Computed values

Ru_5 adsorbed on O-for-N substituted TiN(111) (the next N layer fully replaced by O), minimum-energy configuration found, non-reacted with the surface by RPBE (remark: the same calculation in r2SCAN+rVV10 missed its lab check; rests on an intact structure that is metastable against reacting with the surface; an idealized termination) -> energy cost of dividing into two surface-bound clusters with 3 and 2 atoms 4.08 eV
amorphous form of InGaZnO$_4$, O atom (bonded to 2 In and 2 Ga; 3.97 Å from the defect) at an O vacancy (charge +2; the missing O was bonded to 2 In and 1 Zn; nearest metals Zn at 2.1 Å, In at 2.2 Å, In at 2.4 Å, Ga at 3.1 Å and Ga at 3.4 Å) by DFT (r2SCAN) (remark: such values missed their lab check; a learned potential made the glass) -> ¹⁷O QCC (C_Q) -3.34 MHz, EFG tensor asymmetry 0.45
amorphous oxide with a metal composition of In:Ga:Zn = 3:1:1, In atom (bonded to 6 O at 2.14 to 2.37 Å), quenched sample no. 3, free of defects by LAK on r2SCAN geometries (remark: such values missed their lab check, which had only other elements; a learned potential made the glass) -> ¹¹⁵In NMR quadrupolar coupling parameter C_Q -100 MHz
non-crystalline SiO$_2$ with 4.1 surface OH groups per square nanometer, reaction [C4H7O2]* + MoO2Cl2 → Cl* + [C4H7O2]MoO2Cl at a full inhibitor layer of butanoic acid (bound by nPrCOOH + OH* → C4H7O2* + H2O; 3.4 per nm²), less one molecule per cell,, 1.45 nm² of surface per supercell by ωB97M-V//r2SCAN+rVV10 (remark: not checked against measurements; from a constrained structure, not a true saddle; one patch of a glass that a learned potential made; the slab has a lower form) -> TS energy relative to separated reactants 0.76 eV, activation barrier from the adsorbed state 1.55 eV
amorphous In-Ga-Zn oxide (In:Ga:Zn = 2:1:1), Zn atom (bonded to 4 O at 1.92 to 2.06 Å), defect-free, quenched sample 2 by HSE06 on r2SCAN geometries (remark: such values missed their lab check; a learned potential made the glass) -> C_Q (e²qQ/h) of ⁶⁷Zn -15.7 MHz
the reaction RuO(dmpd)* → Ru(dmpd)* + O* on Ru(0001), dmpd: 2,4-dimethylpentadienyl by harmonic transition-state theory on optB88-vdW//rev-vdW-DF2 (remark: the same calculation in rev-vdW-DF2 missed its lab check on barriers; the barrier may be far too high, as the path may not begin at the reactant's lowest pose) -> log₁₀ of the forward rate constant k$_f$ (s⁻¹) at 200 °C 9.2, log₁₀ of the forward rate constant k$_f$ (s⁻¹) at 300 °C 9.8, log₁₀ of the forward rate constant k$_f$ (s⁻¹) at 400 °C 10.2, log10 of the backward rate constant in site⁻¹ s⁻¹ at 300 °C and unit coverages 7.7
scandium trialuminide (Al$_3$Sc) [Pm$\bar{3}$m], (110) surface plane, outer planes as cut: AlSc/Al2/AlSc/Al2 at depths of 0.0/1.4/2.9/4.3 Å by RPBE//rev-vdW-DF2 (remark: not checked against measurements) -> E$_{vac}$ − E$_F$ 3.5 eV
near-interface N vacancy in SiO$_2$/GaN(1$\bar{1}$00), 1.8 Å from the interface 2 plane, in GaN, coordinated to 4 Ga by hybrid DFT (HSE06) (remark: one site in one model; not converged with the cell's size; this method missed its lab check) -> Hubbard U of the defect level, U_eff, with q = -1 as the middle charge state 1.66 eV, Hubbard U of the defect level, U_eff, with q = -2 as the middle charge state -0.30 eV
H$_3$PO$_4$-assisted hydrolysis of the Si–O bond in the SiO$_2$ cluster model Si(OH)$_2$F-OSiH$_3$ in aqueous solution, 1 M etchant, 3 more waters treated explicitly, associative channel by LC-ωPBE-D3(BJ)/SMD//B3LYP-D4 (remark: this method missed its lab check) -> ΔG(TS4) vs. separated reactants (Si–O cleavage, 25 °C) 51.8 kJ/mol, ΔG of the product complex vs. separated reactants (25 °C) 27.7 kJ/mol
P42/nmc tetragonal HfO$_2$, Al on 6.25% of cation sites, compensating O vacancies on 1.56% of O sites, cell and ions relaxed to zero stress, single Hf$_{30}$Al$_2$O$_{63}$ SQS cell by DFT (LDA) (remark: not checked against measurements; the tetragonal cell is distorted, and is tetragonal only on average) -> mean optical dielectric constant 5.04
gaseous Ni(EtCp), name: (ethylcyclopentadienyl)nickel by ωB97M-V//ωB97X-D3(BJ) -> VIE 6.65 eV
a 5-layer stack of WS2 in AbA CaC BcB CbC BcB stacking, sites lettered from the bottom, anions in capitals by rev-vdW-DF2 (remark: not checked against measurements) -> interlayer distance between the facing atomic planes of layers 1 and 2 from the bottom 3.051 angstrom, interlayer distance between the facing atomic planes of layers 2 and 3 from the bottom 3.050 angstrom, interlayer distance between the facing atomic planes of layers 3 and 4 from the bottom 3.055 angstrom, interlayer distance between the facing atomic planes of layers 4 and 5 from the bottom 3.056 angstrom
Ru(C$_2$H$_4$)Cl(CO)$_3$(ads) → RuCl(CO)$_3$(ads) + C$_2$H$_4$(ads) on RuAl(100) with Al termination by r2SCAN+rVV10//rev-vdW-DF2 (remark: this method puts whole depositions too far uphill) -> reaction energy with each species adsorbed separately -0.63 eV
hydrogen-free a-SiOC containing 9 at.% carbon (Si$_{42}$C$_{10}$O$_{64}$ cell), reaction Si-O + H2 → Si-H + H-O of one molecule with one Si-O bond, single typical site: bond length 1.61 Å, Si under attack with 4 O neighbors, departing O with 2 Si neighbors and a bond angle of 121° by transition-state theory on r2SCAN+rVV10 (remark: not checked against measurements; the glass is a bond-switching model; the attacked bond doesn't fully break; no tunnelling or back reaction) -> log10 of the pre-exponential factor in s⁻¹ at 900 °C, including the zero-point contribution 9.2
monoclinic hafnium dioxide [P2$_1$/c], O vacancy adjacent to H at an interstitial site ($\mathrm{V_{O}}$–$\mathrm{H_{i}}$), charge -2, spin 1/2, on the O site with 4 Hf at a mean 2.20 Å, about C1 symmetry, nucleus: Hf with 7 O at 2.05 to 2.33 Å and 1 H at 2.49 Å, 5.67 Å from the atom with the most spin by r2SCAN on HSE06 geometries -> site spin magnetisation (Voronoi-cell integration) 0.001 electrons
the reaction cyclo[CH(SiH3)CHCHCHCH]* → cyclo[CH(SiH2)CHCHCHCH]* + H* on Si-terminated TiSi(210) (axes b < c < a) by rev-vdW-DF2 -> Si-H separation at the saddle point for the dissociating bond 1.93 angstrom, magnitude of the imaginary frequency at the transition state in the rigid-slab approximation 367 cm⁻¹, net QTAIM charge on the adsorbate in the transition state -1.22 e, ZPE difference between transition state and initial state -0.11 eV
gas-phase reaction HfCp(NMe2)3 → HfCpH(NMe2)2 + MeN=CH2 by PBE0-D3(BJ) (remark: not checked against measurements) -> enthalpy of reaction at 298 K 188.3 kJ/mol, entropy change of the reaction at 298 K and 1 bar 171 J/(mol K)
non-crystalline In-Ga oxide of metal composition In:Ga = 3:1, O atom (bonded to 2 In and 1 Ga at 1.84 to 2.32 Å), quenched sample no. 2, free of defects by LAK on r2SCAN geometries (remark: such values missed their lab check; a learned potential made the glass) -> ¹⁷O QCC (C_Q) 4.17 MHz
aqueous reaction HF + [Si(OH)(BH3)(SiH3)2]⁻ → [SiF(OH)(BH3)(SiH3)]⁻ + SiH4, 1 M undissociated species in pure water, implicit solvent only by r2SCAN-D4/SMD//B3LYP-D4 (remark: ωB97M-V favors borates' fluorination far too much, to judge by measurements; the continuum hydrates HF too weakly; continuum solvation is poor at so high a charge) -> Δ$_r$G(25 °C) -140.4 kJ/mol
anatase-type TiO$_2$ containing 1 oxygen vacancy and 2 Ti-site La for every 12 formula units, minimum-energy configuration among those examined, symmetry P1, at zero applied stress by DFT-PBEsol (remark: not checked against measurements; the anatase cell is partly reconstructed) -> theoretical E$_g$ 3.0 eV
4H-silicon carbide [P6$_3$mc], N at an interstitial site adjacent to O at an interstitial site ($\mathrm{N_{i}}$–$\mathrm{O_{i}}$), 4H polytype, charge -1, on the C site with 4 Si at 1.88 to 1.90 Å, atom: N with 1 C at 1.42 Å and 2 Si at 1.68 to 1.74 Å, part of the defect by PBEsol ΔSCF on r2SCAN geometries (remark: such values missed their lab check) -> N 1s core-level binding energy shift relative to substitutional N on the C site in charge state +1 -2.54 eV
fluorinated α-Al2O3(0001), with 15.3 bridging F per nm², etch step *AlF3 + HCl(g) → *AlF3-Cl + H (on 1 O) (HCl splitting its H-Cl bond), 1.37 nm² cell by transition-state theory on r2SCAN+rVV10 (remark: not checked against measurements; a lower path may exist; a surface atom is also pulled from its site) -> log10(rate/s⁻¹) per free site, from the gas at 1 Torr and 25 °C -70.5, log10(rate/s⁻¹) per free site, from the gas at 1 Torr and 250 °C -39.0, log10(rate/s⁻¹) per free site, from the gas at 1 Torr and 600 °C -22.2, log10 of the rate constant (s⁻¹) from the adsorbed state at 25 °C -64.1
H interstitial near the amorphous HfO$_2$/amorphous InGaZnO$_4$ interface, 0.3 Å from interface 1 in a-HfO$_2$, bonded to 1 O for q = +1 and to 1 In + 1 Zn for q = -1 by TASK (remark: one site in one model; one charge is only metastable; its depth differs with its charge; the same calculation in HSE06 missed its lab check) -> Fermi level above the amorphous InGaZnO$_4$ VBM at which charge states +1 and -1 have equal formation energy 2.92 eV
gas-phase reaction WF3Cl3 → WF2Cl3 + F by CCSD(T)//PBE0-D3(BJ) -> enthalpy of bond dissociation at 298 K 392.4 kJ/mol